According to r2SCAN, ZrGa2-type TiAl2 (+2.25% shear, axes [100] and [001]) has a mean distance to the closest neighbouring atom of 2.721 angstrom, a minimum first-shell coordination distance d_min of Ti of 2.720 angstrom and a longest Ti–neighbour distance in the first coordination sphere of 2.989 angstrom.